First-principles data

| Formula | System | Method | Largest spin moment on one atom [μB] | Largest orbital moment on one atom, in size [μB] |
|---|---|---|---|---|
| α-O | +1% uniaxial strain parallel to [010] | PBEsol+SOC | 0.806 | 0.001 |